Task: estimate the hybrid DFT (HSE06) result for a (0 0 1) slab of SnZrO4 [C2/c, #15] (t_film = 3.8 Å).
Answer: electron affinity (EA) 3.40 eV

Task: estimate the SCAN+rVV10 result for a sheet of Mo2S3Te [P2/m] (3 layers) (remark: doubtful).
Answer: electron affinity (EA) 4.84 eV

Q: What does HISS give for a (0 1 0) slab of Al2FeLiO6 [C2/m, #12] (t_film = 12.6 Å) (remark: not the ground state)?
A: The electron affinity (EA) is 4.92 eV.

Q: What does HSE06+D3 give for a 2D form of ZrGeSSe3 [Cmc21, #36] (2 monolayers)?
A: The electron affinity (EA) is 3.88 eV.

Q: What does SCAN+rVV10 give for the (010) surface of SrGaTaO5 [C2/c] (9.2 Å film)?
A: The electron affinity (EA) is 4.20 eV.

Q: What does GAM give for a (010) slab of AuYSrSe3 (ca. 8 Å thick, in the ordered crystal's own setting)?
A: The electron affinity (EA) is 3.56 eV.

Q: What does r2SCAN+rVV10 give for a 2D form of ordered W0.5Mo0.5S1.5Te0.5 [Pm, #6] (2 monolayers)?
A: The electron affinity (EA) is 4.65 eV.

Q: What does DFT (r2SCAN) give for a (1 0 0) slab of ordered In0.4Ga0.2Al0.4As [C2, #5] (t_film = 13.9 Å)?
A: The electron affinity (EA) is 3.56 eV.

Task: estimate the DFT-LDA result for a (1 0 0) slab of AlIn2PSb2 [I-4m2, #119] (t_film = 4.4 Å).
Answer: electron affinity (EA) 4.20 eV

Task: estimate the DFT (PBEsol) result for a (11-20) slab of CoOsBaO6 [P312, #149] (t_film = 5.1 Å).
Answer: electron affinity (EA) 5.37 eV

Task: estimate the TM result for a (11-20) slab of LaBaNO [R3m, #160] (t_film = 9.4 Å).
Answer: electron affinity (EA) 1.40 eV

Q: What does TASK give for a (0 0 1) slab of AlP (aluminium phosphide) [P42/mnm, #136] (t_film = 3.9 Å)?
A: The electron affinity (EA) is 2.84 eV.

Task: estimate the MGGAC result for the (11-20) surface of CdZn3S2Te2 [P3m1] (8.3 Å film).
Answer: electron affinity (EA) 3.44 eV

Task: estimate the DFT-LDA result for a (0 1 0) slab of In2Cs2As2O [C2/m, #12] (t_film = 10.8 Å).
Answer: electron affinity (EA) 3.31 eV

Task: estimate the rVV10 result for a 2D form of Sb2S3 (antimony(III) sulfide) [P-1, #2] (1 ML).
Answer: electron affinity (EA) 3.54 eV

Q: What does DFT-LDA give for a (1 1 0) slab of HgRbF2Br [P21/m, #11] (t_film = 11.7 Å)?
A: The electron affinity (EA) is 4.07 eV.

Task: estimate the DFT-LDA result for a (1 1 0) slab of Ta2Ba2O7 [C2/m, #12] (t_film = 12.4 Å).
Answer: electron affinity (EA) 2.55 eV

Task: estimate the r2SCAN-L result for a 2D form of InSbS4 [P2/m, #10] (2 monolayers).
Answer: electron affinity (EA) 5.88 eV

Task: estimate the SCAN+rVV10 result for a (11-20) slab of YbCsS2 [R-3m, #166] (t_film = 5.9 Å) (remark: 4f levels left out).
Answer: electron affinity (EA) 1.89 eV

Task: estimate the DFT (PBEsol) result for a (1 0 0) slab of SnCd2Pb2Se5 [R-3m, #166] (t_film = 10.7 Å).
Answer: electron affinity (EA) 4.34 eV

Q: What does hybrid DFT (HSE06) give for a (11-20) slab of Bi2BaO6 [P-31m, #162] (t_film = 11.2 Å)?
A: The electron affinity (EA) is 5.38 eV.

Q: What does DFT (r2SCAN) give for a (1 0 0) slab of ordered In0.8Al0.2P0.4Sb0.6 [C2, #5] (t_film = 14.6 Å)?
A: The electron affinity (EA) is 3.42 eV.

Q: What does vdW-DF3-opt2 give for a (100) slab of PdF4 (palladium(IV) fluoride) (around 12 angstroms thick, outermost fluorine swapped out for chlorine)?
A: The electron affinity (EA) is 8.04 eV.

Q: What does mTASK give for a (010) slab of HCdOF (film thickness ~11 Å, plane indexed on the ordered lattice, Cl replacing the outermost F atoms)?
A: The electron affinity (EA) is 3.47 eV.